Within HSE06 on r2SCAN geometries, an In atom (bonded to 4 O and 1 H; to 5 O without the defect; 2.10 Å from the defect) at an O vacancy holding one H (charge +1; as H on metal; the missing O was bonded to 4 In; nearest metals In at 2.1 Å, In at 2.2 Å, In at 2.2 Å, In at 2.4 Å and In at 3.8 Å) in indium zinc oxide (amorphous, 5 In per 1 Zn) (remark: such values missed their lab check, which had only other elements; a learned potential made the glass; includes a lasting rearrangement of the glass) is found to have a quadrupole coupling C_Q of ¹¹⁵In of 217 MHz. Within HSE06 on r2SCAN geometries, an In atom (bonded to 6 O; 3.73 Å from the defect) at an O vacancy holding one H (charge +1; as H on metal; the missing O was bonded to 4 In; nearest metals In at 2.0 Å, In at 2.3 Å, In at 2.4 Å, In at 2.5 Å and In at 3.3 Å) in amorphous In-Ga oxide (In:Ga = 2:1) (remark: such values missed their lab check, which had only other elements; a learned potential made the glass; includes a lasting rearrangement of the glass) is found to have a quadrupole coupling C_Q of ¹¹⁵In of 143 MHz. An In atom (bonded to 4 O; to 5 O without the defect; 2.23 Å from the defect) at an O vacancy (charge 0; the missing O was bonded to 1 In, 1 Ga and 1 Zn; nearest metals Zn at 1.6 Å, Ga at 1.6 Å, In at 2.2 Å, Ga at 3.2 Å and Ga at 3.7 Å) in In-Ga-Zn oxide (amorphous, 3:2:1 metal atomic ratio) was studied in r2SCAN meta-GGA (remark: such values missed their lab check, which had only other elements; a learned potential made the glass), where its quadrupole coupling C_Q of ¹¹⁵In equals -194 MHz and its field-gradient asymmetry η equals 0.54. An In atom (bonded to 5 O at 2.11 to 2.30 Å) in amorphous In-Zn oxide (In:Zn = 2:1) (defect-free, quenched sample 3) was studied in LAK on r2SCAN geometries (remark: such values missed their lab check, which had only other elements; a learned potential made the glass), where its quadrupole coupling C_Q of ¹¹⁵In equals -66 MHz. An In atom (bonded to 5 O and 1 H; to 6 O without the defect; 2.20 Å from the defect) at interstitial H (charge -1; as H on metal; nearest metals In at 2.1 Å, In at 2.2 Å, In at 2.4 Å, In at 2.5 Å and In at 3.2 Å) in amorphous In2O3 was studied in LAK on r2SCAN geometries (remark: such values missed their lab check, which had only other elements; a learned potential made the glass; usually not the lowest form at this charge; includes a lasting rearrangement of the glass), where its quadrupole coupling C_Q of ¹¹⁵In equals -195 MHz. Within HSE06 on r2SCAN geometries, an In atom (bonded to 5 O; 3.10 Å from the defect) at an O vacancy (charge +2; the missing O was bonded to 2 In, 1 Ga and 1 Zn; nearest metals Zn at 2.3 Å, In at 2.5 Å, In at 2.7 Å, Ga at 2.9 Å and In at 3.1 Å) in amorphous In-Ga-Zn oxide (In:Ga:Zn = 3:1:1) (remark: such values missed their lab check, which had only other elements; a learned potential made the glass) is found to have a quadrupole coupling C_Q of ¹¹⁵In of 256 MHz. An In atom (bonded to 6 O at 2.11 to 2.27 Å) in In-Ga-Zn oxide (amorphous, 4:1:1 metal atomic ratio) (quenched structure 5, no defects) was studied in LAK on r2SCAN geometries (remark: such values missed their lab check, which had only other elements; a learned potential made the glass; the sign means little, as η is near 1), where its quadrupole coupling C_Q of ¹¹⁵In equals 128 MHz. Within r2SCAN with semicore states, an In atom (bonded to 5 O at 2.09 to 2.19 Å) in amorphous In-Ga oxide (In:Ga = 1:2) (defect-free, quenched sample 8) (remark: such values missed their lab check, which had only other elements; a learned potential made the glass) is found to have a quadrupole coupling C_Q of ¹¹⁵In of 81 MHz.